Computed values

We ran r2SCAN meta-GGA on ZrMnAs2 (P4/nmm) and found that its dNN(Mn–As) is 2.57 Å, its nearest-neighbour As–As distance is 2.69 Å and its dNN(Zr–As) is 2.85 Å.